Computed values

formula & symmetry & system & method & remark & result \\
\hline
gas-phase insertion reaction of GeH2 with InF3 giving In(GeH2F)F2 & - & - & ωB97X-D3(BJ) & - & reaction entropy at 298 K and 1 bar -140.5 J/(mol K); zero-point contribution to the reaction enthalpy 15.3 kJ/mol \\
α-Al2O3 & - & defect pair of substitutional Si on the Al site and substitutional Zn on the Al site, charge -1, spin 1/2, about C1 symmetry, nucleus: O with 1 Si at 1.74 Å and 3 Al at 1.89 to 2.08 Å, 1.74 Å from the atom with the most spin & PBEsol on HSE06 geometries & this charge is never the stable one; the sign means little, as η is near 1 & quadrupole coupling eQVzz/h of ¹⁷O -2.90 MHz \\
amorphous HfO2 surface at a coverage of 6.7 F atoms per nm² & - & C atom (bonded to 3 H and C) of intact adsorbed acetic acid, 0.84 nm⁻² coverage & r2SCAN+rVV10 & one small patch, and a learned potential made the glass; the surface is metastable, as it has a lower form; at best metastable, as a reacted form is lower; a bond of the surface opens & bond length C-H 1.09 Å; bond length C-C 1.48 Å; height above the adsorbate-free surface's top heavy atom 1.4 Å \\
a C dangling bond (backed by three Si) near the interface of SiO2 on the polar faces of 4H-SiC & - & 0.8 Å into the 4H-SiC from interface 2, the C face, (000-1), of 4H-SiC against SiO2, total charge 0, reaction: C• + H2S → C-SH + H & r2SCAN meta-GGA & one path at one site in one model; the bonds that change differ from those named; the end is hardly a minimum; not checked against measurements & energy of the final state relative to the neutral dangling bond alone and H2S in the gas 2.59 eV \\
MgZn3Se4 (magnesium zinc selenide) & P-43m, #215 & substitutional C on the Se site, ordered alloy & DD-RSH-CAM & a further charge may be stable & lowest stable charge -2 e \\
amorphous oxide with a metal composition of In:Ga:Zn = 1:1:4 & - & Zn atom (bonded to 4 O at 1.94 to 2.10 Å), defect-free quenched configuration #5 & r2SCAN meta-GGA & such values missed their lab check; a learned potential made the glass & quadrupole coupling C_Q of ⁶⁷Zn 29.6 MHz; field-gradient asymmetry η 0.27 \\
Sn_2/4H-SiC(0001) with each topmost Si atom capped by one H & - & minimum-energy configuration found, non-reacted with the surface & rev-vdW-DF2 & the same calculation in r2SCAN+rVV10 missed its lab check & binding energy per atom against isolated adatoms (positive if bound) 0.99 eV; energy to detach one atom as an isolated adatom 1.99 eV \\
single-layer WSe2 & - & one impact of a neutral 35 eV Ar atom, incident perpendicular to a 0 K slab, targeted 0.1 Å from the middle of the widest opening between the top atoms, undeflected path passing 1.81 Å from one top Se atom and 1.94 Å from another, depths positive below and negative above the uppermost host atom & r2SCAN molecular dynamics & one trajectory, not a mean & distance from the projectile to its nearest atom (at 1 fs) 3.87 Å; distance from the projectile to its nearest atom (at 6 fs) 3.31 Å; distance from the projectile to its nearest atom (at 11 fs) 2.79 Å; distance from the projectile to its nearest atom (at 16.2 fs) 2.34 Å; distance from the projectile to its nearest atom (at 21.7 fs) 2.03 Å; distance from the projectile to its nearest atom (at 22.9 fs) 1.99 Å \\
reaction Co(acac)3* → Co(CH3C(O)CHC(CH2)O)(acac)2* + H* on Si-terminated CoSi2(111) precovered with 4.0 I per nm² & - & 1.49 nm² cell, acac: acetylacetonate & rev-vdW-DF2 & this method missed its lab check on clean surfaces' barriers & activation barrier from the adsorbed reactant 1.61 eV; energy of the transition state relative to the gas-phase reactant 0.60 eV \\
non-crystalline Ga-Zn oxide of metal composition Ga:Zn = 2:1 & - & O atom (bonded to 2 Ga and 1 Zn; 3.78 Å from the defect) at an O vacancy with one H 2.6 Å away (charge -1; as H on metal; the missing O was bonded to 3 Ga; the metals nearest to the vacant site are Ga at 1.4 Å, Ga at 1.6 Å, Ga at 2.2 Å, Ga at 3.4 Å and Zn at 3.4 Å) & HSE06 on r2SCAN geometries & such values missed their lab check; a learned potential made the glass; metals trap two of the electrons & quadrupole coupling C_Q of ¹⁷O 5.27 MHz \\
short-circuited Cr(001)/BaTiO3(001)/Cr(001) capacitor with a tetragonal P4mm film & - & 16 cation planes thick, ending in TiO2 below and BaO above, bcc Cr strained to fit the film, abrupt single-domain model, polarized away from the top interface, planes counted from the interface that the polarization points away from & r2SCAN+rVV10 & not checked against measurements & density of states at the Fermi level in cation plane 1 0.039 per eV per cation; density of states at the Fermi level in cation plane 2 0.40 per eV per cation; density of states at the Fermi level in cation plane 3 0.0055 per eV per cation; density of states at the Fermi level in cation plane 4 0.53 per eV per cation; density of states at the Fermi level in cation plane 5 0.0053 per eV per cation; density of states at the Fermi level in cation plane 6 0.32 per eV per cation \\
bilayer of BiTeI (I-Bi-Te from the bottom) on BiTeI (Te-Bi-I from the bottom) in AbC BcA stacking & - & site letters run upward through the stack, cations lowercase and anions uppercase & HSE06 on r2SCAN+rVV10 geometries & not checked against measurements & valence band maximum relative to the vacuum above (at 0.24 of the way from Γ to K) -5.932 eV; share of the valence band maximum on layer 1 from the bottom 50 %; share of the valence band maximum on layer 2 from the bottom 50 %; conduction band minimum relative to the vacuum above (at Γ) -3.961 eV; share of the conduction band minimum on layer 1 from the bottom 50 %; share of the conduction band minimum on layer 2 from the bottom 50 % \\
Al(CH3CH(CH2)CH3)3Cl → Al(CH3CH(CH2)CH3)3 + Cl (all species adsorbed, Ni2Al3(10-11), Al termination) & - & - & r2SCAN+rVV10//rev-vdW-DF2 & the same calculation in rev-vdW-DF2 missed its lab check; no saddle was found on the path & energy of the proposed path's top above the adsorbed reactant 0.50 eV \\
1T-HfS2 & P-3m1, #164 & interstitial Pt atom & r2SCAN+rVV10 with HSE06 band edges & a lower state may be missing; spin-orbit coupling matters here, and is left out; less sure for a partly filled d or f shell & transition level above valence band (+2/0) 0.66 eV; transition level below conduction band (+2/0) 1.20 eV \\
rearranged amorphous Si3N4 with F and NH & - & one impact of a neutral 25 eV Ne atom, incident along the surface normal, on a trajectory passing 1.77 Å from the H atom 0.7 Å above the top and 1.30 Å from the N atom at the top, substrate at 0 K, depth measured down from the topmost host atom, negative above it & r2SCAN molecular dynamics & one trajectory, not a mean; a learned potential made the glass & gain in potential energy (at 0.8 fs) 0.01 eV; gain in potential energy (at 5 fs) 0.11 eV; gain in potential energy (at 9.3 fs) 0.95 eV; gain in potential energy (at 13.7 fs) 4.15 eV; gain in potential energy (at 18.6 fs) 7.64 eV; gain in potential energy (at 23.5 fs) 12.88 eV \\
the aqueous cleavage of the Si-O bond of Si(OSiH3)2(OH)-OH (a cluster model of SiO2) by HO2⁻ (keeping its O-O bond) & - & 3 further explicit waters, etchant at 1 mol/L, associative path & r2SCAN-D4/SMD//B3LYP-D4 & this method missed its lab check & Gibbs energy barrier at 25 °C (largest rise from the reactants or any minimum reached first) 68.0 kJ/mol; log10 of the Eyring rate per bond in s⁻¹ (25 °C, 1 mol/L of etchant) 0.9 \\
sixfold-coordinated site on the α-AlF3 (01-12) surface & - & reaction Al* + 3 F* + 2 PMe3(g) → Al vacancy + AlF3(PMe3)2(g) at a top Al atom (originally bonded to 6 F), surface unit cell of 1.92 nm² & RPBE//r2SCAN+rVV10 & not checked against measurements & overall reaction energy per atom removed 1.71 eV \\
H-terminated diamond(100)-(2×1), one H per dimer atom, after adsorption of 1.0 HF per nm² & - & surface unit cell of 1.01 nm² & r2SCAN+rVV10 & a rebuilt layer, which a real surface needn't reach; from a provisional projection & mean F-C ICOHP (added F bonded to 1 C) -11.19 eV; mean F-C bond order ICOBI (added F bonded to 1 C) 0.84 \\
aqueous conversion of [V(C2H4O2)(OH)(H2O)4]²⁺ (octahedral, triplet, ligand bound by 1 carboxyl O, protonated at carboxyl O) to [V(C2H3O2)(H2O)5]²⁺ (capped trigonal prismatic, triplet, ligand bound by 2 carboxyl O) & - & balanced by liquid water; ligand, in any protonation state: acetate & ωB97M-V/SMD//B3LYP-D4 with 12 explicit outer waters and a learned potential's vibrations & not checked against measurements; unsure by about 10 kJ/mol & standard Gibbs energy change at 25 °C 14.0 kJ/mol \\
Mo3Si (molybdenum silicide) & Pm-3n, #223 & structure type Cr3Si, tensile axis ∥ [100], other σ_ij = 0 & r2SCAN meta-GGA & not checked against measurements; in r2SCAN an instability sets in before the peak & engineering tensile strain at the peak stress 32.5 % \\
Hf on Si's site near the interface of SiO2 on Si0.75Ge0.25(001) strained to Si & - & site in the amorphous SiO2 film, 1.4 Å off interface 1, CN = 4 (O) & HISS & one site in one model; shallow levels aren't counted & stable charge across the gap of Si0.75Ge0.25 0.00 e \\
rock-salt MgO & - & defect pair of substitutional N on the O site and substitutional Ti on the Mg site, lowest formation energy configuration for each q & DD-r2SCAN & not checked against measurements & transition level above valence band (0/-1) 7.20 eV; pressure coefficient of the transition level's height above the valence band (0/-1) 26 meV/GPa; pressure coefficient of the transition level's depth below the conduction band (0/-1) 39 meV/GPa \\
bare Cu(111) surface & - & band of the symmetric Si-C stretch of CH3 bonded to Si (one mode per cell) at the reacting site after the step SiMe3(NMe2) → SiMe3* + NMe2*, 0.9 nm² supercell & GGA-PBEsol & the product may have lower forms & mean length of the stretching bonds 1.898 Å \\
amorphous SiO2 with a surface OH density of 4.1 nm⁻² & - & reaction O-H* + MgCp2 → O-Mg(C5H5)* + CpH (first ligand exchange), 1.45 nm² surface cell & r2SCAN+rVV10 & one patch of a glass that a learned potential made; the reference surface relaxed to a lower form & length of the new Mg-O bond in the product 1.88 Å \\
Ge-Si bond oxidation in an aqueous medium with H2O2 as the oxidizing agent (SiGe represented by a Ge(SiH3)(OH)2-SiH3 cluster) & - & no additional explicit water molecules, 1 M etchant, stepwise oxidation & r2SCAN-D4/SMD//B3LYP-D4 & this method missed its lab check & Gibbs energy of the reactant complex relative to the separated reactants (25 °C) 16.6 kJ/mol; Gibbs energy of the first transition state relative to the separated reactants (Ge-O forms and H transfer, 25 °C) 101.2 kJ/mol; Gibbs energy of the first intermediate relative to the separated reactants (adduct, 25 °C) 79.2 kJ/mol; Gibbs energy of the second transition state relative to the separated reactants (Si-O forms and Ge-O breaks, 25 °C) 102.2 kJ/mol; Gibbs energy of the second intermediate relative to the separated reactants (with the bond whole, 25 °C) 85.8 kJ/mol; Gibbs energy of the third transition state relative to the separated reactants (Ge-Si breaks, 25 °C) 93.3 kJ/mol \\
non-crystalline In-Ga oxide of metal composition In:Ga = 1:5 & - & O atom (bonded to 2 In and 2 Ga; to 1 In and 2 Ga without the defect; 2.43 Å from the defect) at interstitial H (charge -1; as H on metal; nearest metals Ga at 1.6 Å, Ga at 2.3 Å, Ga at 2.4 Å, Ga at 2.8 Å and Ga at 3.0 Å) & r2SCAN meta-GGA & not checked against measurements; a learned potential made the glass; usually not the lowest form at this charge; without the cell's charged background, about 0.2 eV higher per unit of positive charge; with the core hole its sign may differ & initial-state O 1s binding-energy shift (relative to its element's mean in the defect-free film) -0.53 eV; initial-state O 1s binding-energy shift (relative to the same atom without the defect) -0.20 eV \\
AlSb (F-43m) with Mg on 3.12% of the Al sites (5.4×10²⁰ cm⁻³) & - & periodic array of neutral dopants, at the undoped r2SCAN+rVV10 lattice, no spin-orbit coupling & r2SCAN meta-GGA & not checked against measurements & band velocity relative to the undoped band's (corrected for the array's band folding, at the Fermi surface) 0.96; spectral weight kept by the unfolded band (at the Fermi surface) 91 %; share of the band on Mg (at the Fermi surface) 0.6 %; share of the band on the replaced atom before doping (at the Fermi surface) 0.4 % \\
Mo-substitutional Ag in freestanding ML 2H-MoSe2 & - & - & rev-vdW-DF2 & such values missed their lab check & transition level above valence band (-1/-2) 1.87 eV; transition level below conduction band (-1/-2) -0.37 eV; transition level relative to the vacuum level (-1/-2) -3.67 eV \\
CH2CH* dissociation to CH2C* + H* over Si-terminated HfSi(210) (lattice constants b < c < a) & - & - & harmonic transition-state theory on RPBE//rev-vdW-DF2 & - & log10 of the forward rate constant in s⁻¹ (200 °C) 4.8; log10 of the forward rate constant in s⁻¹ (300 °C) 6.3; log10 of the forward rate constant in s⁻¹ (400 °C) 7.4; log10 of the backward rate constant in s⁻¹ (300 °C, per site at unit coverages) 7.8 \\
h-BN & P63/mmc & N on B's site next to a vacancy of B, at the measured lattice, charge -2, spin 1/2, about C1 symmetry, nucleus: N with 1 N at 1.42 Å and 2 B at 1.44 to 1.47 Å, 1.42 Å from the atom with the most spin & HSE06 hybrid DFT & - & principal ¹⁴N hyperfine value (smallest in size) 2.53 MHz; principal ¹⁴N hyperfine value (middle in size) -3.54 MHz; principal ¹⁴N hyperfine value (largest in size) -3.91 MHz; core-polarization part of the isotropic ¹⁴N hyperfine coupling -1.20 MHz \\
cleavage of CHCC* into CCC* and H* on the Al/Cu-terminated (101) surface of θ-phase CuAl2 & - & - & harmonic transition-state theory on rev-vdW-DF2 & this method missed its lab check on barriers; the surface itself rearranges & log10 of the forward rate constant in s⁻¹ (200 °C) -3.1; log10 of the forward rate constant in s⁻¹ (300 °C) -0.3; log10 of the forward rate constant in s⁻¹ (400 °C) 1.7; log10 of the backward rate constant in s⁻¹ (300 °C, per site at unit coverages) 5.0 \\
anatase polymorph of TiO2 with 2 Mg and 4 Sb incorporated substitutionally at Ti sites for every 12 formula units & - & lowest-energy configuration found, relaxed to zero stress, space group P-1, parent anatase axes with a ≤ b, single domain at 0 K and constant strain & GGA-PBEsol & the same calculation in r2SCAN+rVV10 missed its lab check & permittivity between fields of ±1 MV/cm (along b) 35.2; polarization induced by 1 MV/cm (along b) 3.03 μC/cm²; energy density stored at 1 MV/cm (along b) 1.49 J/cm³ \\